- triclinic Ag2Mo2O7: r2SCAN m_h* (15° from b*) 1.7 m0, effective mass of holes at 17° to the bc-plane normal 4.6 m0, m* of holes at 22° from the c-axis 16 m0
- SrCu2Se2 [Pnma, #62]: r2SCAN nearest-neighbour Cu–Se distance 2.44 Å, nearest-neighbour Sr–Se distance 3.06 Å
- BaMg2PtGa [I4mm, #107]: r2SCAN imaginary part of the interband dielectric function at 3 eV 8.2, imaginary part of the interband dielectric function at 5 eV 4.9
- Ni2PdTiO6 [R3, #146]: r2SCAN+U shifted to the HSE06 gap ordinary refractive index at 589 nm 3.10, index of refraction along c at a wavelength of 589 nm 3.19
- BaCrPuN4 [P-1]: r2SCAN magnetic moment per atom 0.6 μB per atom
- LiPdO2 [P-1, #2]: r2SCAN hole effective mass at 6 degrees from the crystallographic a direction 0.75 m0, hole effective mass along a direction 13° from [11−1] 3.4 m0, hole effective mass along a direction 12° from [1−1−1] 5.1 m0
- Pd3CuGa4 [R3, #146]: r2SCAN modulus of rigidity (G) 56.4 GPa, elastic modulus (E) 149 GPa, Poisson's ratio ν 0.32, mass per unit volume 9.49 g cm⁻³, hydrostatic bulk modulus 142 GPa, universal elastic anisotropy (A_U) 0.19
- Y3Ag3In8 [Immm, #71]: r2SCAN bare conduction-electron plasma energy E_p 2.99 eV, minimum unscreened plasma energy over polarizations 2.83 eV, lowest volume plasmon energy E_p 11.70 eV, plasmonic figure of merit −ε′/ε″ at 633 nm 0.10, solar absorptance α_s (opaque) 38 %, luminous transmittance of a 10 nm thick film 16 %
- SrPtAuSb2 [P21/m]: r2SCAN DOS(E_F) 0.27 per eV per atom
- La2MgRh3Ga4 [P-4m2]: r2SCAN 4s orbital population per Ga atom (occupied states) 1.2, normalized first moment of the occupied Ga 4s projected density of states about E_F -6.64 eV, 4p orbital population per Ga atom (occupied states) 2.1, normalized first moment of the occupied Ga 4p projected density of states about E_F -2.63 eV
- VCuZn6 [Amm2, #38]: r2SCAN 3d orbital population per V atom (occupied states) 4.4, normalized first moment of the occupied V 3d projected density of states about E_F -1.41 eV, 3d orbital population per Cu atom (occupied states) 9.8, normalized first moment of the occupied Cu 3d projected density of states about E_F -3.28 eV, 3d orbital population per Zn atom (occupied states) 10, normalized first moment of the occupied Zn 3d projected density of states about E_F -7.75 eV
- MgCuAu4 [C2/m, #12]: r2SCAN modulus of rigidity (G) 24.4 GPa, elastic modulus (E) 68.9 GPa, Poisson's ratio ν 0.41, mass per unit volume 14.7 g cm⁻³, hydrostatic bulk modulus 128 GPa, universal elastic anisotropy (A_U) 5.5
- C3H7NO5 [P21/c]: HSE06 calculated VBM–CBM gap 6.6 eV
- LiY5Se8 [F-43m, #216]: r2SCAN+rVV10 ΔE(VB1–VB2) 0.00 eV
- Mg2PdSn [Pmmn, #59]: r2SCAN average partial charge on magnesium by Bader partitioning 1.56 e, average partial charge on palladium by Bader partitioning -1.77 e, average partial charge on tin by Bader partitioning -1.35 e
- Pr4Pd10In21 [C2/m, #12]: r2SCAN CIE 1976 lightness 82, a* value 0.00, CIELAB b* 1, C* value in CIELAB color space 1
- MgCd2P2 [P-3m1, #164]: r2SCAN ΔE(VB1–VB2) 0.00 eV
- HfZr3Bi2 [Cmmm, #65]: r2SCAN E_f -0.3 eV/atom
- HfTa8Nb2 [C2/m, #12]: r2SCAN C_abs/V of a small sphere in water (400–700 nm) 19 μm²/μm³, C_abs/V of a small sphere in water (700–1350 nm) 3.4 μm²/μm³
- RuPdPt2 [R-3m]: r2SCAN magnetic moment per atom 0.0 μB per atom
- LiScVCl6 [P-31c, #163]: r2SCAN+U shifted to the HSE06 gap long-wavelength index of refraction 1.84, ion-clamped dielectric constant 3.39, refractive index at a wavelength of 589 nm 1.88, long-wavelength Δn 0.046, birefringence at 589 nm 0.061, reciprocal dispersive power 23
- TlSeS [C2, #5]: r2SCAN+rVV10 magnitude of the S quadrupole coupling constant 36.0 MHz, highest ν_NQR(S) 19.6 MHz
- NdPdGa [Pnma, #62]: r2SCAN modulus of rigidity (G) 22.5 GPa, elastic modulus (E) 62.5 GPa, Poisson's ratio ν 0.39, mass per unit volume 8.50 g cm⁻³, hydrostatic bulk modulus 91.6 GPa, universal elastic anisotropy (A_U) 0.85
- Mn2AlSi [I4/mmm, #139]: r2SCAN principal EFG component V_zz at the Mn site 4.96 ×10²¹ V/m², electric field gradient asymmetry η at the manganese nucleus 0.00, magnitude of the Mn quadrupole coupling constant 39.6 MHz, highest ν_NQR(Mn) 11.9 MHz, principal EFG component V_zz at the Al site -2.04 ×10²¹ V/m², electric field gradient asymmetry η at the aluminum nucleus 0.00
- LaCu2Zn4 [I4/mmm, #139]: r2SCAN DOS(E_F) 0.31 per eV per atom
- KLa(CO3)2 [C2/c]: r2SCAN E_f -2.3 eV/atom
- NaInCr4S8 [F-43m, #216]: r2SCAN magnetic moment per atom 0.9 μB per atom
- Ba2LuAg5S6 [C2/m, #12]: r2SCAN average partial charge on silver by Bader partitioning 0.34 e, average partial charge on barium by Bader partitioning 1.48 e, average partial charge on lutetium by Bader partitioning 2.01 e, average partial charge on sulfur by Bader partitioning -1.12 e
- Rb2NaYbBr6 [Fm-3m]: r2SCAN+rVV10 DOS effective mass m_d* of the conduction band 9.0 m0, CB effective density of states at 300 K 6.8e+20 cm⁻³, E(next same-spin CB) − E(lowest CB) 4.51 eV, hole effective mass m_p* 1.9 m0, density-of-states mass m_d* for holes 5.6 m0, effective density of states for holes at T = 300 K 3.3e+20 cm⁻³
- MoPd3Pt4 [I4/mmm, #139]: r2SCAN stiffness coefficient c11 325 GPa, stiffness coefficient c12 200 GPa, stiffness coefficient c13 197 GPa, stiffness coefficient c33 311 GPa, stiffness coefficient c44 99.9 GPa, stiffness coefficient c66 127 GPa
- La3AlSn3 [C2/m, #12]: r2SCAN magnetic moment per atom 0.1 μB per atom
- CaYSi3 [Cmcm, #63]: r2SCAN ⟨V_Bader⟩(Ca) 14.4 Å³, ⟨V_Bader⟩(Y) 16.3 Å³, ⟨V_Bader⟩(Si) 24.3 Å³